two-atom system of uncharged Mg and Ge in free space, lowest electronic state found, spin-unrestricted | scalar-relativistic r2SCAN | net unpaired electron count at an internuclear distance of 1.8 Å: 2 | net unpaired electron count at an internuclear distance of 2 Å: 2 | net unpaired electron count at an internuclear distance of 2.2 Å: 2 | net unpaired electron count at an internuclear distance of 2.4 Å: 2
amorphous In-Ga-Zn oxide (In:Ga:Zn = 1:3:2), O atom (bonded to 2 In, 1 Ga and 1 Zn; 2.69 Å from the defect) at interstitial H (charge -1; as a hydroxyl; nearest metals Zn at 2.4 Å, In at 2.7 Å, Ga at 2.7 Å, Zn at 2.7 Å and In at 2.8 Å) | LAK on r2SCAN geometries (remark: such values missed their lab check; a learned potential made the glass; metals trap two of the electrons, and in HSE06 such forms are almost never as stable as charge +1; includes a lasting rearrangement of the glass; the sign means little, as η is near 1) | ¹⁷O NMR quadrupolar coupling parameter C_Q: 2.90 MHz
adsorbate-free Co(0001), O atom (in OH; bonded to H, and to 3 Co of the surface) of reacted MeSO3H (split into CH3O2S (on Co) and OH (on Co)), coverage 1.19 per nm² | r2SCAN on r2SCAN+rVV10 geometries (remark: other products may be lower) | Bader atomic charge q(O) in the electronic ground state: -1.27 e | Q_Bader of O (final state, incl. core-hole charge): -0.86 e | increase in the adsorbate's Bader electron population with the core hole (an overestimate of the charge transfer): 0.50
Σ9 (111)/(-1-15)[1-10] asymmetric tilt grain boundary in CsCl-type IrAl | PBEsol + SOC + Landauer transport (remark: the same calculation in r2SCAN missed its lab check on pure metals' clean boundaries; may not be converged) | specific resistance (resistance × area): 13.6 fΩ m² | average reflection probability R for electrons incident from the (111) grain: 80.7 % | average reflection probability R for electrons incident from the (-1-15) grain: 81.1 % | G/A (Landauer): 0.05934 ×10¹⁵ S/m²
orthorhombic Si2N2O (disilicon dinitride oxide) (Cmc21), H_i-O_N, charge +1, spin 1/2, about C1 symmetry, nucleus: O with 3 Si at 1.77 to 1.80 Å, part of the defect, 2.9 Å from the atom with the most spin | HSE06 (remark: this charge is never the stable one) | smallest-magnitude principal value of the ¹⁷O hyperfine tensor: 0.67 MHz | oxygen-17 hyperfine interaction tensor eigenvalue with the middle absolute value: 0.70 MHz | largest-magnitude principal value of the ¹⁷O hyperfine tensor: -1.54 MHz | core-polarisation term of the isotropic ¹⁷O HFCC: 0.30 MHz
amorphous WO3 with 4.1 OH per nm² (a model of tungsten's native oxide) versus amorphous HfO2 with 6.7 OH per nm², initial uptake of tetrakis(dimethylamido)hafnium after the inhibitor bis(dimethylamino)dimethylsilane (100 Pa; a layer with a one-molecule gap in each cell wherever it stays), precursor at 10 Pa | transition-state theory on HSE06-D3(BJ)//r2SCAN+rVV10 (no better than guessing on published processes) (remark: r2SCAN+rVV10 missed its lab check on sticking probabilities; first steps on ideal surfaces, not a film's selectivity; one patch of a glass that a learned potential made; this approach missed its lab check on selectivity; uptake on HfO2 may be too high; uptake on oxidised W may be too low) | log₁₀(r(oxidised W)/r(HfO2)), T = 150 °C: -7.8 | log₁₀(r(oxidised W)/r(HfO2)), T = 250 °C: -7.9 | log₁₀(r(oxidised W)/r(HfO2)), T = 350 °C: -7.8
β-Si3N4(0001) with mixed OH/NH termination (6.0 and 6.0 groups per nm², respectively), reaction O-[C3H9Si]* + Ru(EtCp)2 → O-Ru(EtCp)* + [C3H9Si]EtCp (Ru(EtCp)2 = bis(ethylcyclopentadienyl)ruthenium) at a full inhibitor layer of (dimethylamino)trimethylsilane (bound by SiMe3(NMe2) + H* → SiC3H9* + C2H7N; 2.0 per nm²), less one molecule per cell,, 1.50 nm² cell, gas at 10 Pa | transition-state theory on optB88-vdW//r2SCAN+rVV10 (remark: not checked against measurements; from a constrained structure, not a true saddle; the final products' energy is unknown; the slab has a lower form; with estimated vibrations) | log10 of the net rate per site in s⁻¹ at 150 °C, for this reaction in the absence of competing ones: -55.7 | log10 of the net rate per site in s⁻¹ at 250 °C, for this reaction in the absence of competing ones: -44.3 | log10 of the net rate per site in s⁻¹ at 350 °C, for this reaction in the absence of competing ones: -37.3
CrB-type HfAl (Cmcm), r2SCAN structure, axes a < c < b | LAK | average carrier speed at the Fermi level: 6.27 ×10⁵ m/s
dried amorphous SiO2, with strained, exposed Si and 1.4 free OH per nm², C atom (bonded to 2 H and 2 C; C-C 1.52 to 1.53 Å; one of 2 alike) of intact adsorbed HexSH, coverage 0.69 per nm² | r2SCAN ΔSCF on r2SCAN+rVV10 geometries (remark: its lab check passed, but had no case like this; one small patch, and a learned potential made the glass; the surface is metastable, as it has a lower form) | BE(C 1s) relative to E_vac of the surface prior to adsorption (single-line experimental calibration): 290.22 eV
cubic BAs (F-43m), interstitial Cu, charge +1, no free-carrier scattering | HSE06 (partly with r2SCAN force constants) + T-matrix and Boltzmann transport (remark: the same calculation in r2SCAN missed its lab check on dopants that give free carriers) | defect concentration for a 10% reduction in lattice thermal conductivity at 300 K: 4.8e+17 per cm³ | defect concentration for a 50% reduction in lattice thermal conductivity at 300 K: 5.1e+18 per cm³
NH2/NH3-terminated AlN(0001), with NH2 on 3/4 and NH3 on 1/4 of the topmost Al atoms, reaction N-H* + MoO2Br2 → N-MoO2Br* + HBr, 1.00 nm² cell | r2SCAN+rVV10 (remark: this method missed its lab check on barriers; includes a surface proton's move; the polar slab has an unscreened field) | barrier height measured from the adsorbed state: 0.57 eV
InGaZnO4 quenched into the amorphous state at 270 K ps⁻¹, O atom (of a hydroxyl; neighbours Zn at 2.05 Å (which has 4 O), In at 2.22 Å (5 O), In at 2.25 Å (6 O); H at 0.966 Å; 0.97 Å from the defect) at interstitial H (charge +1; as a hydroxyl; nearest metals Zn at 2.5 Å, In at 2.8 Å, In at 2.8 Å, Ga at 3.0 Å and In at 3.1 Å) | r2SCAN ΔSCF (remark: a learned potential made the glass; without the cell's charged background, about 0.2 eV higher per unit of positive charge) | XPS chemical shift ΔE_b of the O 1s level relative to its mean in the defect-free film: 1.81 eV
m-zirconium dioxide, F_i-F_O, charge 0, on the O site with 3 Zr at 2.05 to 2.16 Å | r²SCAN | net atomic charge from Bader analysis for one O atom 3.1 Å from the center of the defect: -1.35 e | Bader charge on a single O atom at 3.3 Å from the defect centre, the lower of 2 distinct values there: -1.34 e | partial charge q from Bader analysis of one O atom 3.3 Å away from the defect center, the higher in signed value of 2 types there: -1.28 e | net atomic charge from Bader analysis for one Zr atom 3.3 Å from the center of the defect: 2.68 e | net atomic charge from Bader analysis for one O atom 3.5 Å from the center of the defect: -1.34 e | net atomic charge from Bader analysis for one O atom 3.7 Å from the center of the defect: -1.30 e
bond scission of PtO⁺ in vacuum leading to separated Pt⁺ and O | ωB97M-V//ωB97X-D3(BJ) (remark: not checked against measurements; unsure, as CCSD(T) disagrees; includes a large, rough spin-orbit shift; may be wrong, to judge by measurements) | 0 K dissociation energy: 2.70 eV
initially bare RuAl(110), after adsorbing 12.0 O per nm², 1.00 nm² cell | r2SCAN+rVV10 (remark: a rebuilt layer, which a real surface needn't reach; from a provisional projection; r2SCAN+rVV10's magnetism here may be an artefact; this coverage is unstable against its neighbours, or a lower structure was missed) | mean O-Al ICOHP (added O bonded to 2 Al and 1 Ru): -6.79 eV | mean O-Al bond order ICOBI (added O bonded to 2 Al and 1 Ru): 0.67 | mean O-Ru ICOHP (added O bonded to 2 Al and 1 Ru): -1.57 eV | mean O-Ru bond order ICOBI (added O bonded to 2 Al and 1 Ru): 0.25
t-HfO2 (100) slab in vacuum (P42/nmc, 8 cation layers), indexed on a 3.6 × 3.6 × 5.2 Å cell, at +3% biaxial strain, bare | one-shot HSE06 on r2SCAN+rVV10 orbitals and geometries (remark: not checked against measurements; the film left that phase as it relaxed, and what it became depends on the search; the k-mesh can miss a band edge) | mean ionization potential (IP) of the top and bottom surfaces: 6.89 eV | E_ea averaged over the two sides: 1.42 eV | calculated VBM–CBM gap (counting any surface states): 5.47 eV
polar Pca2₁ phase of Hf0.5Zr0.5O2 with 9.38 cat.% Ti, stress-free, one quasi-random Zr15Hf14Ti3O64 cell, single domain, axis 1 the long one and 3 along the polarization as counted from fluorite | r²SCAN (remark: not checked against measurements) | elastic stiffness constant C11: 272 GPa | elastic stiffness constant C22: 380 GPa | elastic stiffness constant C33: 376 GPa | elastic stiffness constant C23: 116 GPa | elastic stiffness constant C13: 65 GPa | elastic stiffness constant C12: 98 GPa
two-atom system of uncharged S and Tl in free space, lowest electronic state found, relative to the separate atoms | scalar-relativistic Hartree-Fock (remark: not checked against measurements) | two-body interaction energy at 0.7 Å separation: 635.0 eV | two-body interaction energy at 0.8 Å separation: 385.1 eV | two-body interaction energy at 0.9 Å separation: 237.3 eV
polar Pca2₁ phase of Hf0.5Zr0.5O2 with 6.25 cat.% Ce, clamped to the polar phase's (111) plane at +2% biaxial strain, in its own lowest orientation, one quasi-random Hf15Zr15Ce2O64 cell | r²SCAN (remark: not checked against measurements) | min(a_pc, b_pc, c_pc): 5.125 angstrom | length of the middle pseudocubic axis: 5.140 angstrom | max(a_pc, b_pc, c_pc): 5.333 angstrom
rutile stannic oxide (P42/mnm), interstitial sodium (Na_i) diffusion, path: the lowest for long-range travel along one line, charge +1 | r²SCAN (remark: not checked against measurements) | minimum eigenvalue of ΔP_ij = P_ij(saddle) − ⟨P_ij(ground state)⟩, averaged over orientations, P being the elastic dipole tensor (positive for expansion): 0.3 eV | middle eigenvalue of ΔP = P_saddle − ⟨P_ground state⟩, with ⟨ ⟩ the average over orientations (positive for lattice expansion): 1.6 eV | largest eigenvalue of ΔP_ij = P_ij(saddle) − ⟨P_ij(ground state)⟩ averaged over orientations (positive for lattice expansion): 1.6 eV
the gas-phase reaction GeMe3(StBu) → GeMe3(SH) + Me2C=CH2 | PBE0-D3(BJ) | absolute wavenumber of the transition state's imaginary normal mode: 1186 1/cm | TS C-H bond distance (cleaving bond): 1.215 angstrom | TS S-C bond distance (cleaving bond): 2.851 angstrom | TS S-H bond distance (bond being made): 1.936 angstrom
the gas-phase dissociative ionization e⁻ + SiMe3(acac) → SiMe3 + acac⁺ (rearranged) + 2 e⁻, acac: acetylacetonato | PBE0-D3(BJ)//ωB97X-D3(BJ) (remark: not checked against measurements) | thermochemical onset at 0 K: 12.38 eV
one Ti atom on free-standing graphene with a divacancy rebuilt as three pentagons and three heptagons, at the transition state for passing through | r2SCAN+rVV10 | distance from the sheet's mid-plane: 0.04 angstrom | Bader charge on the Ti atom: 1.67 e | Hirshfeld magnetic moment of Ti: 0.00 μB | total magnetization: 0 μB | closest Ti–C distance: 1.86 angstrom | structural deformation energy of the sheet: 6.73 eV
oxygen vacancy in amorphous indium–zinc oxide (In:Zn atomic ratio 5:1), Fermi level at the conduction band minimum, against ½O2 | r²SCAN (remark: a learned potential made the glass; not checked against measurements) | SD over samples of the formation energy at the ground-state site, q = +2: 0.20 eV | SD over samples of the formation energy at the ground-state site, q = 0: 0.27 eV